Calculations on NaMgCuF6(11-20) (space group P312) (10.3 Å thick) with HSE (remark: doubtful: the run may have ended in a false, metastable or unconverged electronic or spin state) yield an ionization energy of 9.7 eV.
With GGA-PBEsol, we obtain for Zn3STe2(010) (space group Imm2) (12.4 Å thick) an ionization energy of 5.2 eV.